{"compound": "oxygen interstitial near the interface between monoclinic HfO2(001) and amorphous SiO2", "system": "0.3 Å into the monoclinic HfO2 from interface 2, bonded to 2 Si at charge +2, bonded to 2 Si at charge -2", "method": "HSE", "remark": "one site in one model; the defect moves or rebonds away from this site", "total spin magnetic moment (q = -2) [Bohr magnetons]": 0.00, "shortest bond distance from the O atom, to a neighbouring Si, charge state -2 [Å]": 1.584, "partial charge of the oxygen atom from intrinsic atomic orbitals, charge state -2 [e]": -0.92}
{"compound": "germanium (100)-(2×1) surface with one OH group and one hydrogen atom per dimer and the groups lined up on one side of the row", "system": "band of the Ge-O stretch of OH bonded to Ge (3 modes per cell) at the reacting site after the step O-H* + SiMe3(NMe2) → O-SiMe3* + HNMe2, 1.3 nm² cell", "method": "r2SCAN+rVV10", "remark": "the product may have lower forms", "average length of the stretching bonds [Å]": 1.810, "Cartesian force constant of the bonded pair projected onto the bond axis [eV/Å²]": 18.8}
{"compound": "amorphous In-Ga mixed oxide with a molar In-to-Ga ratio of 1:1", "system": "O atom (bonded to 3 In; 3.03 Å from the defect) at an O vacancy holding two H (charge 0; as two H on metals; the missing O was bonded to 2 In and 2 Ga; nearest metals Ga at 2.2 Å, Ga at 2.2 Å, In at 2.3 Å, In at 2.8 Å and In at 3.4 Å)", "method": "r²SCAN", "remark": "not checked against measurements; a learned potential made the glass; with the core hole its sign may differ", "ΔEB(O 1s, initial state) with respect to the pristine-film O average [eV]": -0.51, "defect-induced initial-state shift in the O 1s binding energy of the same atom [eV]": -0.15}
{"compound": "one Mn atom on free-standing pristine monolayer h-BN, at 2% biaxial tension", "method": "RPBE on r2SCAN+rVV10 geometries", "remark": "not checked against measurements", "ΔE‡ for passage through the sheet, relative to the landing site [eV]": 5.87}
{"compound": "palladium silicide (Pd2Si)", "space_group": "P-62m, #189", "system": "freestanding 1.25 nm thick membrane with (0001) surface orientation, made, 7 atomic layers, both faces Pd/Si-terminated and cut 1.75 Å above the next Pd/Si layer, 300 K, current along [1-100]", "method": "RPBE on rescaled r2SCAN geometries", "remark": "not checked against measurements", "width-normalised ballistic conductance for a chemical potential shift of -0.2 eV [G₀/nm]": 5.40, "width-normalised ballistic conductance for a chemical potential shift of -0.1 eV [G₀/nm]": 4.34, "width-normalised ballistic conductance for a chemical potential shift of +0.1 eV [G₀/nm]": 4.49, "width-normalised ballistic conductance for a chemical potential shift of +0.2 eV [G₀/nm]": 5.38}
{"compound": "reaction Rh(C2H4)2(acac)* → Rh(C2H4)2* + acac* on Rh(211) precovered with 4.5 Si per nm²", "system": "1.78 nm² cell, acac: acetylacetonate", "method": "optB88-vdW//rev-vdW-DF2", "remark": "the same calculation in rev-vdW-DF2 missed its lab check on clean surfaces' barriers; it binds differently on the clean surface", "transition-state energy relative to that on the clean surface, both referenced to the gas phase [eV]": -0.01}
{"compound": "trinickel silicide (Ni3Si)", "space_group": "Pm-3m, #221", "system": "He bound to the Si vacancy, He next to 12 Ni", "method": "r²SCAN", "remark": "not checked against measurements", "vacancy trapping energy of interstitial helium neglecting zero-point energy (positive when trapping is favorable) [eV]": 3.52, "vacancy trapping energy of interstitial helium with zero-point correction (positive when trapping is favorable) [eV]": 3.55}
{"compound": "aluminum nitride (AlN)", "system": "Be–Mg defect pair (Be_Al–Mg_Al), charge 0, spin 1, about C1 symmetry", "method": "PBEsol on HSE06 geometries", "total aluminum spin population [electrons]": 0.05, "total beryllium spin population [electrons]": 0.01, "total magnesium spin population [electrons]": 0.03, "total nitrogen spin population [electrons]": 1.92}
{"compound": "an intermediate of the gas-phase ligand exchange Hf(N(CH3)2)3Cp + BH3 → HfH(N(CH3)2)2Cp + BH2N(CH3)2", "system": "singlet, with both the old and the new bonds", "method": "ωB97M-V//ωB97X-D3(BJ)", "remark": "not checked against measurements", "H(298 K) − ΣH(free reactants, 298 K) [kJ mol⁻¹]": -193.3}
{"compound": "the gas-phase ligand exchange InF3 + BBr3 → InBrF2 + BBr2F", "method": "collision theory for hard spheres 5 Å across", "remark": "not checked against measurements; no saddle was found, and the real rate may be far lower", "log10 of an upper limit on the rate constant (cm³ molecule⁻¹ s⁻¹) at 100 °C in the high-pressure limit": -9.7, "log10 of an upper limit on the rate constant (cm³ molecule⁻¹ s⁻¹) at 200 °C in the high-pressure limit": -9.6, "log10 of an upper limit on the rate constant (cm³ molecule⁻¹ s⁻¹) at 300 °C in the high-pressure limit": -9.6, "log10 of an upper limit on the rate constant (cm³ molecule⁻¹ s⁻¹) at 400 °C in the high-pressure limit": -9.5}
{"compound": "PF3* → PF2* + F* on the Al-terminated Ni2Al3(10-11) surface", "method": "r2SCAN+rVV10//rev-vdW-DF2", "remark": "the same calculation in rev-vdW-DF2 missed its lab check; an adsorbate has partly split; no saddle, as the path falls straight to the products; further bonds break past the saddle; the top lies below the separated reactants or products", "barrier along the proposed path, relative to the adsorbed reactant [eV]": -0.02}
{"compound": "CoCl2(10-14) with one added CoCl2 unit", "system": "reaction Co* + 2 Cl* + HI(g) → CoClI(g) + HCl(g) at the added Co atom (originally bonded to 4 Cl), 1.49 nm² cell", "method": "rev-vdW-DF2//r2SCAN+rVV10", "remark": "r2SCAN+rVV10 missed its lab check on which materials etch; its electronic state is in doubt", "overall reaction energy per atom removed [eV]": 1.07}
{"compound": "Si28B24N54C8H10 model of amorphous SiBCN with 8 at.% hydrogen", "system": "reaction Si-C + CH3OH → Si-OCH3 + H-C of one molecule with one Si-C bond, at one 1.77 Å bond picked for a low product, with the attacked Si bonded to 2 N and 1 C, and the leaving C to 1 B and 2 Si at angles of 110° and 117° to the bond", "method": "r2SCAN on r2SCAN+rVV10 geometries", "remark": "the same calculation in r2SCAN+rVV10 missed its lab check on reaction energies; the glass is a bond-switching model; other bonds change too; this glass's gap and easiest reactions may be those of defects; the molecule splits at another bond first; the attacked bond doesn't fully break", "E(product) − E(empty glass) − E(free molecule) [eV]": -2.64}
{"compound": "adsorbed Al(CH3)2ClI → adsorbed Al(CH3)2I + adsorbed Cl on θ-CuAl2(101) with Al/Cu termination", "method": "optB88-vdW//rev-vdW-DF2", "remark": "this method puts whole depositions too far uphill; an adsorbate has partly split", "ΔEr (each adsorbed species calculated separately) [eV]": -0.16}
{"compound": "amorphous In-Zn mixed oxide with a molar In-to-Zn ratio of 1:5", "system": "Zn atom (bonded to 4 O; 3.04 Å from the defect) at an O vacancy with one H 3.5 Å away (charge -1; as H on metal; the missing O was bonded to 1 In and 3 Zn; the metals nearest to the vacant site are In at 1.6 Å, Zn at 1.9 Å, Zn at 2.6 Å, Zn at 2.6 Å and Zn at 3.0 Å)", "method": "r²SCAN", "remark": "not checked against measurements; a learned potential made the glass; metals trap two of the electrons, and in HSE06 such forms are almost never as stable as charge +1; includes a lasting rearrangement of the glass; without the cell's charged background, about 0.2 eV higher per unit of positive charge; with the core hole its sign may differ", "ΔEB(Zn 1s, initial state) with respect to the pristine-film Zn average [eV]": 0.51, "defect-induced initial-state shift in the Zn 1s binding energy of the same atom [eV]": 0.03}
{"compound": "porous organosilicate glass (SiCOH) with a CH3:Si ratio of 2:3 (Si27C18O45H54 model)", "system": "reaction Si-CH3 + H2S → Si-SH + CH4 of one molecule with one Si-CH3 bond, at one 1.84 Å bond picked for a low transition state, with the attacked Si bonded to 3 O and 1 C, and the leaving C to 3 H and 1 Si at angles of 111°, 111° and 111° to the bond", "method": "r2SCAN+rVV10", "remark": "the glass is a bond-switching model", "zero-point energy correction to the pre-reaction complex energy (relative to the free gas and the empty glass) [eV]": 0.05, "zero-point energy correction to the transition-state energy relative to the free gas and the empty glass [eV]": 0.01, "zero-point vibrational energy correction to ΔE_rxn (from the separated molecule and glass, by-product taken out to the gas phase) [eV]": 0.07}